Ge dangling bond back-bonded to three Ge atoms near the GeO2/Ge(110) interface, 0.9 Å into the Ge from interface 1, total charge 0, reaction: Ge• + H2 → Ge-H + H / r2SCAN+rVV10 (remark: one path at one site in one model; the released atom ends up bonded, not free; may include a change elsewhere in the stack; not checked against measurements) / formation energy of the initial state from the neutral dangling bond and gas-phase H2: -0.05 eV / energy of the transition state with respect to the neutral dangling bond plus free H2: 0.72 eV / energy of the final state with respect to the neutral dangling bond plus free H2: 0.07 eV
Si dangling bond (backed by two Si and one O) near the interface of SiO2 on Si(001) under 1.5% biaxial compression, 0.7 Å into the Si from interface 2, total charge 0, reaction: Si• + H2 → Si-H + H / HISS (remark: one path at one site in one model; the released atom ends up bonded, not free; the same calculation in HSE06 missed its lab check) / formation energy of the initial state from the neutral dangling bond and gas-phase H2: 0.60 eV / energy of the transition state with respect to the neutral dangling bond plus free H2: 1.18 eV / energy of the final state with respect to the neutral dangling bond plus free H2: 0.64 eV
N dangling bond (backed by three Ga) near the interface of HfO2 on GaN(0001), 1.2 Å into the GaN from interface 2, the N face, (000-1), of GaN against HfO2, total charge 0, reaction: N• + H2 → N-H + H / HISS (remark: one path at one site in one model; the released atom ends up bonded, not free; not checked against measurements) / formation energy of the initial state from the neutral dangling bond and gas-phase H2: 0.91 eV / energy of the transition state with respect to the neutral dangling bond plus free H2: 1.24 eV